{"compound": "Cs5SbTe4O4F26", "space_group": "P1", "method": "r²SCAN", "shear modulus of elasticity [GPa]": 6, "Young's modulus (Y) [GPa]": 16}
{"compound": "Ti2GeSi", "space_group": "Pmn21", "system": "(121) surface", "method": "r²SCAN", "surface energy per unit area [J/m²]": 1.6}